According to r²SCAN with HSE06 band edges + a hydrogenic model with r²SCAN's band mass, Li_i in Al3 N4 Y1 in Cm, no. 8 (atomically ordered alloy) (remark: a lower state may be missing; the host's gap may be too narrow) has a transition level above valence band (+1/0) of 3.67 eV and a transition level below conduction band (+1/0) of 0.04 eV. At the r²SCAN on HSE06 geometries level, the (N_O + Sc_Zr) complex in monoclinic zirconium oxide (charge +1, spin 1/2, on the O site with 3 Zr at a mean 2.09 Å, about C1 symmetry, nucleus: Sc with 6 O at 2.06 to 2.27 Å and 1 N at 2.13 Å, part of the defect, 2.13 Å from the atom with the most spin) (remark: transition-metal guests' couplings missed their lab check) shows an isotropic ⁴⁵Sc hyperfine coupling a of -9.04 MHz and an axial ⁴⁵Sc hyperfine coupling b (A∥ = a + 2b) of 1.31 MHz. According to rev-vdW-DF2, atomic O on the N-terminated ε-TaN(10-11) surface (oxygen overlayer of 4.8 atoms/nm² (4 per cell), most loosely bound atom at its most stable binding site, others left adsorbed) has a vibrational frequency of O in the fixed host (lowest of three modes) of 337 cm⁻¹, a vibrational frequency of O in the fixed host (middle of three modes) of 519 cm⁻¹ and a vibrational frequency of O in the fixed host (highest of three modes) of 546 cm⁻¹. At the DFT-r2SCAN level, an O atom (bonded to 1 In and 3 Zn; 2.74 Å from the defect) at an O vacancy with one H 2.3 Å away (charge -1; as H on metal; the missing O was bonded to 1 In and 4 Zn; the metals nearest to the vacant site are Zn at 1.5 Å, Zn at 1.7 Å, Zn at 2.0 Å, Zn at 2.4 Å and In at 2.4 Å) in amorphous indium-zinc oxide (1:5 In:Zn) (remark: not checked against measurements; a learned potential made the glass; it may ionize in a larger cell; metals trap two of the electrons, and in HSE06 such forms are almost never as stable as charge +1; without the cell's charged background, about 0.2 eV higher per unit of positive charge; with the core hole its sign may differ) shows an initial-state O 1s binding-energy shift (relative to its element's mean in the defect-free film) of 0.08 eV and an initial-state O 1s binding-energy shift (relative to the same atom without the defect) of -0.12 eV.